{"formula": "MnCo3", "sg": "No. 123", "xc": "r2SCAN meta-GGA", "3d-projected electron count per Mn site in the occupied bands": 5.8, "barycentre of the filled part of the Mn 3d band referenced to the Fermi energy [eV]": -2.36, "3d-projected electron count per Co site in the occupied bands": 7.7, "barycentre of the filled part of the Co 3d band referenced to the Fermi energy [eV]": -3.06}